Computed values

Calculations on LaAg2SnGe [I4mm] with r2SCAN yield an avg. Bader vol. (La) of 24.0 Å^3, an avg. Bader vol. (Ag) of 21.0 Å^3, an avg. Bader vol. (Sn) of 26.0 Å^3 and an avg. Bader vol. (Ge) of 21.8 Å^3. Calculations on MgNb2O6 [P21/c] with r2SCAN yield an avg. Bader vol. (Mg) of 4.5 Å^3, an avg. Bader vol. (Nb) of 9.3 Å^3 and an avg. Bader vol. (O) of 14.1 Å^3. With r2SCAN, we obtain for Nb<sub>2</sub>Pd<sub>4</sub>Pt [C2/m] an avg. Bader vol. (Nb) of 12.9 Å^3, an avg. Bader vol. (Pd) of 16.2 Å^3 and an avg. Bader vol. (Pt) of 18.2 Å^3. With r2SCAN, we obtain for TaNi<sub>2</sub>B<sub>2</sub> [I4/mmm] an avg. Bader vol. (Ta) of 11.7 Å^3, an avg. Bader vol. (Ni) of 9.8 Å^3 and an avg. Bader vol. (B) of 8.4 Å^3. Calculations on MgPa<sub>2</sub>O<sub>6</sub> [Pnnm] with r2SCAN yield an avg. Bader vol. (Mg) of 4.7 Å^3, an avg. Bader vol. (Pa) of 16.3 Å^3 and an avg. Bader vol. (O) of 16.2 Å^3. Calculations on C9H11BrN2O3 [P-1] with r2SCAN+rVV10 yield an avg. Bader vol. (C) of 8.3 Å^3, an avg. Bader vol. (H) of 5.5 Å^3, an avg. Bader vol. (O) of 17.4 Å^3, an avg. Bader vol. (N) of 12.1 Å^3 and an avg. Bader vol. (Br) of 34.5 Å^3. Calculations on Rb5Np2O8(O2)2 [C2/m] with r2SCAN yield an avg. Bader vol. (Rb) of 27.0 Å^3, an avg. Bader vol. (Np) of 12.6 Å^3 and an avg. Bader vol. (O) of 16.3 Å^3. With r2SCAN, we obtain for ScZrZnGa [F-43m] an avg. Bader vol. (Sc) of 11.8 Å^3, an avg. Bader vol. (Zr) of 17.6 Å^3, an avg. Bader vol. (Zn) of 20.4 Å^3 and an avg. Bader vol. (Ga) of 23.6 Å^3. Calculations on YCsGeBr6 [P312, no. 149] with r2SCAN+rVV10 yield an avg. Bader vol. (Cs) of 40.0 Å^3, an avg. Bader vol. (Y) of 14.8 Å^3, an avg. Bader vol. (Ge) of 17.5 Å^3 and an avg. Bader vol. (Br) of 41.3 Å^3. With r2SCAN, we obtain for Y2Co2GeC [Immm] an avg. Bader vol. (Y) of 15.9 Å^3, an avg. Bader vol. (Co) of 17.0 Å^3, an avg. Bader vol. (Ge) of 22.0 Å^3 and an avg. Bader vol. (C) of 13.9 Å^3. With r2SCAN, we obtain for Rh<sub>2</sub>PtB<sub>2</sub> [Cc] an avg. Bader vol. (Rh) of 14.4 Å^3, an avg. Bader vol. (Pt) of 16.4 Å^3 and an avg. Bader vol. (B) of 6.0 Å^3. With r2SCAN, we obtain for Sr4Mg3 [P6/mmm] an avg. Bader vol. (Sr) of 35.7 Å^3 and an avg. Bader vol. (Mg) of 45.9 Å^3. With r2SCAN+rVV10, we obtain for Sr3Cu [Cmcm] an avg. Bader vol. (Sr) of 36.0 Å^3 and an avg. Bader vol. (Cu) of 54.4 Å^3. Calculations on LiMg2Tl [Fm-3m] with r2SCAN yield an avg. Bader vol. (Li) of 4.1 Å^3, an avg. Bader vol. (Mg) of 9.2 Å^3 and an avg. Bader vol. (Tl) of 59.9 Å^3. Calculations on SrLa5N6 [C2/m] with r2SCAN yield an avg. Bader vol. (Sr) of 17.7 Å^3, an avg. Bader vol. (La) of 19.9 Å^3 and an avg. Bader vol. (N) of 17.4 Å^3. Calculations on HfZrTiNi<sub>3</sub>PdAs<sub>4</sub> [Pm] with r2SCAN yield an avg. Bader vol. (Hf) of 13.4 Å^3, an avg. Bader vol. (Zr) of 13.4 Å^3, an avg. Bader vol. (Ti) of 10.5 Å^3, an avg. Bader vol. (Ni) of 12.8 Å^3, an avg. Bader vol. (Pd) of 17.6 Å^3 and an avg. Bader vol. (As) of 20.4 Å^3. Calculations on Sc<sub>2</sub>Ir<sub>2</sub>Ga<sub>3</sub>Al [Cm] with r2SCAN yield an avg. Bader vol. (Sc) of 11.3 Å^3, an avg. Bader vol. (Ir) of 27.1 Å^3, an avg. Bader vol. (Ga) of 16.4 Å^3 and an avg. Bader vol. (Al) of 8.8 Å^3. Calculations on La6P3TeSe2 [C2/m] with r2SCAN+rVV10 yield an avg. Bader vol. (La) of 23.1 Å^3, an avg. Bader vol. (P) of 32.5 Å^3, an avg. Bader vol. (Te) of 40.1 Å^3 and an avg. Bader vol. (Se) of 34.6 Å^3. With r2SCAN, we obtain for CeMnON [Pmc21] an avg. Bader vol. (Ce) of 18.7 Å^3, an avg. Bader vol. (Mn) of 12.0 Å^3, an avg. Bader vol. (O) of 13.6 Å^3 and an avg. Bader vol. (N) of 13.8 Å^3. Calculations on MgGa5Al [P4/mmm] with r2SCAN yield an avg. Bader vol. (Mg) of 6.2 Å^3, an avg. Bader vol. (Ga) of 21.9 Å^3 and an avg. Bader vol. (Al) of 12.6 Å^3. Calculations on La<sub>2</sub>SbO<sub>5</sub>F [P2<sub>1</sub>/c] with r2SCAN yield an avg. Bader vol. (La) of 17.5 Å^3, an avg. Bader vol. (Sb) of 9.0 Å^3, an avg. Bader vol. (O) of 13.1 Å^3 and an avg. Bader vol. (F) of 12.4 Å^3. Calculations on Ta<sub>2</sub>Cu [I4/mmm] with r2SCAN yield an avg. Bader vol. (Ta) of 16.6 Å^3 and an avg. Bader vol. (Cu) of 14.6 Å^3. With r2SCAN+U+rVV10, we obtain for RbNaVI6 [P312] an avg. Bader vol. (Rb) of 30.3 Å^3, an avg. Bader vol. (Na) of 9.8 Å^3, an avg. Bader vol. (V) of 11.1 Å^3 and an avg. Bader vol. (I) of 52.7 Å^3. With r2SCAN, we obtain for Y4FeSb [C2/c] an avg. Bader vol. (Y) of 22.6 Å^3, an avg. Bader vol. (Fe) of 30.7 Å^3 and an avg. Bader vol. (Sb) of 44.5 Å^3.